First-principles data

We ran r2SCAN on NaZn4Bi3 (R-3m, no. 166) and found that its compression modulus is 32 GPa.

We ran r2SCAN on Li2MnSiO4 (I-42m) and found that its compression modulus is 100 GPa.